Simulation summary

The Be$_{\mathrm{Si}}$ defect in 4H-SiC (4H polytype, charge -1, spin 1/2, on the hexagonal site of Si, about Cs symmetry, nucleus: C with 4 Si at 1.89 to 1.90 Å, 2.95 Å from the atom with the most spin, mean of 2 alike) was studied in PBEsol on HSE06 geometries, where its isotropic ¹³C hyperfine coupling constant equals 8.89 MHz, its ¹³C anisotropic hyperfine parameter b (A∥ = a + 2b) equals 5.72 MHz and its net spin within the atom's Voronoi cell equals 0.052 electrons.